First-principles data

| Compound | Space group | Case | Functional | Remark | E_surf [J/m²] | experimental value |
|---|---|---|---|---|---|---|
| vacancy-ordered double perovskite Cs2SnCl6 | Fm-3m | (110) surface, 11.0 Å film | vdW-DF-cx | doubtful: it includes the strain energy of another functional's geometry | 0.23 | - |
| cubic strontium fluoride | - | (1 1 1) surface, thickness t = 10.0 Å | PBEsol | - | 0.38 | surface energy 0.42 J/m² (single crystal, (111) face, cleavage) |
| zinc-blende TiC | F-43m | (110) surface, 14.9 Å film | LAK | doubtful: it includes the strain energy of another functional's geometry | 2.08 | TiC (Fm-3m): mean surface energy 1.19 J/m² (polycrystal) |
| Co2Pd | P-3m1 | (11-20) surface, 6.4 Å film | PBEsol | doubtful: it includes the strain energy of another functional's geometry | 2.24 | - |
| Pb4SnSeTe4 | Imm2 | (100) surface, 4.6 Å film | PBE | - | 0.15 | - |
| CdHgSeTe | P3m1 | (11-20) surface, 4.5 Å film | PET-MAD-S 1.6 (machine-learned potential) | - | 0.20 | - |
| PtNi5 | C2/m | (1 0 0) surface, thickness t = 6.1 Å | MEAM (force field) | - | 1.50 | - |
| PtAs2 (platinum diarsenide) | P-3m1 | (10-11) surface, thickness t = 15.7 Å | r2SCAN | - | 0.58 | - |
| Ni2GeSi | Pmc21 | (010) surface, 11.2 Å film | PBE | doubtful: it includes the strain energy of another functional's geometry | 1.91 | - |
| Cr2C (dichromium carbide) | P-3m1 | (10-10) surface, thickness t = 7.3 Å | PBEsol | doubtful | 3.31 | - |
| Cs2TeI6 (cesium tellurium iodide) | Fm-3m | (1 1 1) surface, thickness t = 20.1 Å | PBEsol | - | 0.06 | - |
| Ga2AlN3 | P3m1 | (11-20) surface, 9.5 Å film | SevenNet-l3i5 (machine-learned potential) | - | 1.86 | - |
| Pd (palladium) | - | (1 1 0) surface, thickness t = 12.5 Å | EAM (force field) | - | 1.48 | Pd (fcc, Fm-3m): mean surface energy 2.1 J/m² |
| ordered In0.8Ga0.2Sb | Imm2 | (1 0 0) surface, thickness t = 4.6 Å | PBEsol | - | 0.40 | - |
| TlSe-type InTlTe2 | - | (1 0 1) surface, thickness t = 5.4 Å | PBEsol | doubtful: the cells may differ in a second way, such as a distortion that only some of them made, so their differences needn't come from the stated change | -0.06 | - |
| CsNC | Amm2 | (010) surface, 11.5 Å film | LDA | doubtful: it includes the strain energy of another functional's geometry | 0.19 | - |
| WMoN2 | P3m1 | (11-20) surface, 7.3 Å film | LDA | doubtful: it includes the strain energy of another functional's geometry | 1.90 | - |
| VO2(B) | C2/m | (100) surface, 17.2 Å film | MACE-MPA-0 (machine-learned potential) | - | 0.74 | - |
| SnBi | I-4m2 | (1 0 0) surface, thickness t = 12.4 Å | PBE | - | 0.22 | - |
| Th2Cu | I4/mcm | (1 0 1) surface, thickness t = 6.7 Å | r²SCAN+D3(BJ) | doubtful: it includes the strain energy of another functional's geometry | 1.52 | - |
| AgPt3Au2 | C2 | (1 0 0) surface, thickness t = 7.0 Å | r2SCAN | - | 1.23 | - |
| marcasite-type ruthenium ditelluride | Pnnm | (1 0 0) surface, thickness t = 8.0 Å | PBEsol | doubtful: it includes the strain energy of another functional's geometry | 1.57 | - |
| Hf2ZrC3 | P-3m1 | (10-10) surface, thickness t = 11.3 Å | PBEsol | - | 4.19 | - |
| Pt (platinum) | - | (0 0 1) surface, thickness t = 11.9 Å | PBE+rVV10L | - | 2.28 | Pt (Fm-3m): mean surface energy 2.28 J/m² (at the melting point) |
| rock-salt zirconium nitride | Fm-3m | (0 0 1) surface, thickness t = 11.4 Å | PBE+rVV10L | doubtful: it includes the strain energy of another functional's geometry | 1.65 | - |
| MgO | Fm-3m | (110) surface, 4.5 Å film | PET-OMat-S (machine-learned potential) | - | 2.27 | MgO (Fm-3m): mean surface energy 1 J/m² (298 K, in vacuum or inert gas) |
| orthorhombic NiGe | Pnma | (100) surface, 5.4 Å film | PBE | - | 1.56 | - |
| rutile-type zirconium dioxide | - | (0 0 1) surface, thickness t = 8.1 Å | LDA | doubtful: it includes the strain energy of another functional's geometry | 2.16 | ZrO2 (amorphous): mean surface energy 0.7 J/m² (surface enthalpy, derived from experimental data) |
| MoAlSi | P3212 | (0001) surface, 4.4 Å film | PBEsol | - | 2.11 | - |
| TaW2 | Fmmm | (0 0 1) surface, thickness t = 20.4 Å | PW91 | doubtful: it includes the strain energy of another functional's geometry | 3.28 | - |
| CdS (cadmium sulphide) | P63/mmc | (11-20) surface, thickness t = 7.6 Å | vdW-DF-cx | doubtful: it includes the strain energy of another functional's geometry | 0.54 | - |
| TaGe2 | P6222 | (0001) surface, 9.0 Å film | r2SCAN | doubtful: it includes the strain energy of another functional's geometry | 1.89 | - |